Calculated properties

BaSrTi2O6 (R3m, rhombohedral) by DFT (PBE) (remark: doubtful: the cell and its end members may not have kept one structure) -> enthalpy of mixing ΔH_mix from the R3m end members BaTiO3 and SrTiO3 7.592 meV per atom
BaSr2Ti3O9 (P3m1, trigonal) by DFT-LDA (remark: doubtful: it includes the strain energy of another functional's geometry) -> enthalpy of mixing ΔH_mix from the R3m end members BaTiO3 and SrTiO3 5.232 meV per atom